Compound; System; Theory; Remark; Ground-state Bader charge of Rh [e]; Bader charge on core-ionised Rh, counting the hole's positive charge [e]
clean Rh(111) surface; "surface Rh atom (bonded to 9 Rh, and to O of the adsorbate; level with the adsorbate-free surface's top heavy atom) beside intact adsorbed RuO4, coverage = 1.01/nm2"; r²SCAN on r²SCAN+rVV10 geometries; "partly dissociated, with a bond stretched by over 18%; at best metastable, as a reacted form is lower"; 0.10; -0.03